DFT results

| Formula | Space group | Case | Method | Isotropic ¹⁴N hyperfine coupling a [MHz] | Axial ¹⁴N hyperfine coupling b (A∥ = a + 2b) [MHz] | Quadrupole coupling eQVzz/h of ¹⁴N [MHz] | Net spin on the atom (in its Voronoi cell) [electrons] |
|---|---|---|---|---|---|---|---|
| beta-silicon nitride | - | substitutional zinc impurity at the silicon site, charge 0, spin 1, about Cs symmetry, nucleus: N with 2 Si at 1.66 to 1.67 Å and 1 Zn at 1.89 Å, 3.17 Å from the atom with the most spin, mean of 2 alike | PBEsol on HSE06 geometries | 1.40 | 1.38 | -1.28 | 0.076 |
| wurtzite gallium nitride | P6₃mc, no. 186 | substitutional lithium impurity at the gallium site, charge -1, spin 1/2, about C3v symmetry, nucleus: N with 4 Ga at 1.95 to 1.96 Å, 2.98 Å from the atom with the most spin, mean of 3 alike | PBEsol on HSE06 geometries | 2.85 | 2.62 | 0.22 | 0.049 |
| wurtzite aluminum nitride | - | aluminum vacancy defect, charge -1, spin 1, about Cs symmetry, nucleus: N with 3 Al at 1.87 to 1.89 Å, with the most spin, mean of 2 alike | DD-PBE0 on HSE06 geometries | 14.3 | 17.8 | 5.14 | 0.776 |